Simulation summary

We ran r2SCAN+rVV10 on I4/mmm ZrAl3(001) on Ibam Na3AgO2(001) (remark: this method failed a lab check: work of separation) and found that its work of separation is 1.73 J/m².

When Cr(110) on YVO4(110) (zircon structure) is calculated with r2SCAN+rVV10 with HSE06 band edges, the electron barrier is 0.40 eV.

When a CsCl-type TlCl (110)/rhombohedral Ga₂O₃ (011̄2) heterostructure is calculated with r2SCAN+rVV10 with HSE06 band edges, the valence offset (film less substrate) is 1.55 eV and the conduction offset (film less substrate) is -0.81 eV.

We ran r2SCAN with HSE06 band edges on In₃Pt in contact with SiO₂ (remark: a learned potential made the glass; doubtful) and found that its hole barrier is 5.238 eV.